C15 ZrMo2 (Fd-3m)
functional: r²SCAN
energy given off on taking up solid S: 3.33 eV per S atom
mass that the first step takes up as S: 11.3 %

LaPtGe (I41md)
functional: the learned potential PET-MAD (at r2SCAN's structures)
formation energy by a learned potential: -1.206 eV per atom
pressure by a learned potential at DFT's cell: -0.4 GPa

AuAsS (Pca21)
functional: vdW-DF3-opt2
energy of formation: -0.09 eV/atom

lithium borocarbide (P63/mmc)
functional: diffusion Monte Carlo on cohesion (with LDA's fixed nodes)
cohesive energy by diffusion Monte Carlo: 5.50 eV per atom